crystal  symmetry  functional  result
L21 Ru2FeSn  -  r2SCAN meta-GGA  elastic stiffness constant C11 319 GPa; elastic stiffness constant C12 169 GPa; elastic stiffness constant C44 124 GPa
Hf4C2As  Cmcm, #63  r2SCAN meta-GGA  unscreened plasma energy of the conduction electrons 3.05 eV; lowest principal unscreened plasma frequency 2.27 eV; lowest plasmon frequency 20.16 eV; opaque-surface solar absorptance α_sol 50 %; luminous transmittance T_lum for a 10 nm thin film 35 %; spectral extent of optical hyperbolicity 0.00 eV
Y2Ir3Pd2B4  Fmmm, #69  r2SCAN meta-GGA  wavelength of the dip in reflectivity 400 nm; R_min at the reflectivity dip 35 %
MnZn6Al  P4/mmm, #123  r2SCAN meta-GGA  ωp 4.79 eV; √⟨v_F²⟩ 6.24 ×10⁵ m/s; product of electrical resistivity ρ and carrier mean free path λ 14.7 ×10⁻¹⁶ Ω m²; plasma frequency along the direction where it is lowest 4.01 eV; largest principal value of ωp 5.14 eV; ρλ product along the best axis 13.2 ×10⁻¹⁶ Ω m²
YSbO4  P-1, #2  r2SCAN meta-GGA  elastic stiffness constant C45 -5.5 GPa; elastic stiffness constant C46 -1.8 GPa; elastic stiffness constant C56 -13.9 GPa
PbO (lead(II) oxide)  P212121, #19  r2SCAN meta-GGA  mean Bader effective charge QB of Pb 1.24 e; mean Bader effective charge QB of O -1.24 e
Au3ZnGa  P21/m, #11  r2SCAN meta-GGA  mean Bader effective charge QB of Au -0.44 e; mean Bader effective charge QB of Zn 0.63 e; mean Bader effective charge QB of Ga 0.70 e
MgAg8Al2  C2/m  r2SCAN meta-GGA  distance between the nearest silver and aluminum atoms 2.75 Å; distance between the nearest magnesium and silver atoms 2.83 Å